Mn1 Ta1 Ti2 (P4/mmm, tetragonal) | hybrid DFT (HSE06) | calculated bandgap energy 0.0 eV
Cr5 V3 (P4/mmm, tetragonal), (110) surface, film thickness 6.1 Å | hybrid DFT (HSE06) | calculated bandgap energy 0.0 eV
Ag3 Al5 (Cm, monoclinic), (010) surface, film thickness 5.8 Å | DFT (PBEsol) | calculated bandgap energy 0.0 eV
Cd1 K1 Sn1 Te4 Tl1 (I222, orthorhombic) | HSEsol | calculated bandgap energy 1.7 eV
Cr1 Pd4 (I4/m, tetragonal), (001) surface, film thickness 3.9 Å | DFT (PBEsol) (remark: not the ground state) | calculated bandgap energy 0.0 eV
La1 Sc1 Zn2 (P4/mmm, tetragonal), (110) surface, film thickness 4.9 Å | HSE12s | calculated bandgap energy 0.0 eV
Bi1 F1 O3 S1 (P2_1/m, monoclinic) | HSE12+SOC | calculated bandgap energy 3.7 eV
Fr1 Lu1 S2 (R-3m, rhombohedral), (11-20) surface, film thickness 6.0 Å | r2SCAN+SOC | calculated bandgap energy 2.1 eV
Ca2MgAu (P4/mmm), (110) surface, 10.2 Å film | hybrid DFT (HSE06) | calculated bandgap energy 0.0 eV
Ir2 Pd1 Sn4 (R-3m, rhombohedral), (10-11) surface, film thickness 3.6 Å | hybrid DFT (HSE06) | calculated bandgap energy 0.0 eV
lanthanum platinum borocarbide (LaPt2B2C) (I4/mmm, tetragonal) | hybrid DFT (HSE06) | calculated bandgap energy 0.0 eV [measured: band gap 0 eV (LuNi2B2C type, a metal, no gap)]
S1 Zr3 (I-4, tetragonal), (110) surface, film thickness 15.2 Å | hybrid DFT (HSE06) | calculated bandgap energy 0.0 eV
As1 Bi3 Ga3 In1 (Pmm2, orthorhombic) | DFT (PBEsol) | calculated bandgap energy 0.0 eV
Au1 Bi1, slab cut parallel to the (110) plane, film thickness ~10 Å | HISS+SOC | calculated bandgap energy 0.0 eV
Ni1 Sn3 (P6_3/m, hexagonal), (0001) surface, film thickness 4.0 Å | DFT (r2SCAN) | calculated bandgap energy 0.0 eV
Br5 Cl1 Ti3 (Cm, monoclinic) | TASK | calculated bandgap energy 1.0 eV
Mg2SiSe4 (Fd-3m) | CAM-B3LYP | calculated bandgap energy 3.8 eV
Mn4 Ti1 V5 (P4/mmm, tetragonal), (101) surface, film thickness 11.2 Å | DFT (LDA) | calculated bandgap energy 0.0 eV
Co1 S1 Se1 (P3m1, trigonal), freestanding sheet, number of layers: 2 | LDA (VWN) | calculated bandgap energy 0.0 eV
Mo1 Nb1 Ta2 W6 (Amm2, orthorhombic) | DFT (r2SCAN) | calculated bandgap energy 0.0 eV
Bi2 Ge1 O5 (Cmc2_1, orthorhombic) | hybrid DFT (HSE06) | calculated bandgap energy 3.7 eV [measured: Bi2 Ge1 O5 (orthorhombic, Cmc21): optical gap 3.35 eV (powder, nanostructure, from absorption edge near 370 nm, nanosheet microflowers, UV-vis diffuse reflectance)]
Hf4 N4 V1 (I4/m, tetragonal), (110) surface, film thickness 19.5 Å | hybrid DFT (HSE06) | calculated bandgap energy 0.0 eV
trisilver tetroxide (Ag3O4) (P2_1/c, monoclinic), (010) surface, film thickness 13.8 Å | DFT (PBEsol) | calculated bandgap energy 0.0 eV
Ag3 Cu7 (Pmmm, orthorhombic), (110) surface, film thickness 8.1 Å | HSE12s | calculated bandgap energy 0.0 eV